RbLaS2(11-20) surface (space group R-3m), 4.3 Å film / r2SCAN+D4 (remark: doubtful: it includes the strain energy of another functional's geometry) / specific surface energy: 0.59 J/m^2
Pd7SnP2(110) surface (space group Fmmm), 5.9 Å film / PET-OMat-S (machine-learned potential) / specific surface energy: 1.04 J/m^2
TiTa2Nb2 (space group C2/m), (100) surface, 20.0 Å film / PET-OMat-S (machine-learned potential) / specific surface energy: 2.45 J/m^2
Sc3Sb2Te(100) surface (space group C2/m), 14.5 Å film / DFT-PBEsol / specific surface energy: 0.58 J/m^2
CuSbTe (space group Pnma), (010) surface, 8.6 Å film / DFT-HSE06 (remark: doubtful: it includes the strain energy of another functional's geometry) / specific surface energy: 0.41 J/m^2
Ta2PtPd4(001) surface (space group C2/m), 12.6 Å film / DFT-HSE06 (remark: doubtful: it includes the strain energy of another functional's geometry) / specific surface energy: 2.46 J/m^2
LaCoC(001) surface (space group P21/c), 11.1 Å film / HSE12s+SOC (remark: doubtful: it includes the strain energy of another functional's geometry) / specific surface energy: 1.24 J/m^2
Ag2CuZn3 (space group Cmmm), (010) surface, 19.0 Å film / PET-OMat-S (machine-learned potential) / specific surface energy: 0.92 J/m^2
Mg2NbPd3(101) surface (space group P4/mmm), 11.3 Å film / DFT-HSE06 (remark: doubtful: it includes the strain energy of another functional's geometry) / specific surface energy: 1.66 J/m^2
Sc3Te2Se2 (space group C2/m), (110) surface, 7.4 Å film / DFT-r2SCAN / specific surface energy: 0.66 J/m^2
Nb2W6Mo3(110) surface (space group C2/m), 8.8 Å film / PET-OMAD-S (machine-learned potential) / specific surface energy: 3.27 J/m^2
FeCoHfSi2(100) surface (space group I-4m2), 3.8 Å film / DFT-r2SCAN / specific surface energy: 2.16 J/m^2
Ba2Ga3Si (space group P-6m2), (11-20) surface, 8.6 Å film / r2SCAN+SOC (remark: doubtful: it includes the strain energy of another functional's geometry) / specific surface energy: 0.79 J/m^2
RbH2OF(010) surface (space group Pnma), 6.2 Å film / PET-OMat-S (machine-learned potential) / specific surface energy: 0.22 J/m^2
ordered PbS0.5Se0.5(110) surface (space group I41/amd), 8.5 Å film / DFT-HSE06 / specific surface energy: 0.23 J/m^2
Zr5Rh4Cu(110) surface (space group P4/mmm), 9.3 Å film / r2SCAN+SOC (remark: doubtful: it includes the strain energy of another functional's geometry) / specific surface energy: 1.54 J/m^2
Au8InSn2(100) surface (space group C2/m), 22.1 Å film / DFT (LDA) (remark: doubtful: it includes the strain energy of another functional's geometry) / specific surface energy: 0.98 J/m^2
Mg4IrPtIn2(11-20) surface (space group P-6m2), 11.5 Å film / PET-OMAD-S (machine-learned potential) / specific surface energy: 1.06 J/m^2
Fe2CoNi2(10-11) surface (space group R-3m), 4.3 Å film / PET-OMat-S (machine-learned potential) / specific surface energy: 2.37 J/m^2
FeBi2(101) surface (space group I4/mcm), 10.9 Å film / WC (remark: doubtful: it includes the strain energy of another functional's geometry) / specific surface energy: 0.54 J/m^2
In2Ga2AsSb3(11-20) surface (space group P3m1), 6.6 Å film / DFT-r2SCAN / specific surface energy: 0.39 J/m^2
ScHf4Zn5(110) surface (space group P4/mmm), 4.6 Å film / DFT-r2SCAN / specific surface energy: 1.83 J/m^2
TbAu2Si2 (space group I4/mmm), (100) surface, 6.4 Å film / DFT-PBEsol / specific surface energy: 1.31 J/m^2
K2IrBr6 (space group Fm-3m), (111) surface, 5.9 Å film / r2SCAN+SOC (remark: doubtful: it includes the strain energy of another functional's geometry) / specific surface energy: 0.08 J/m^2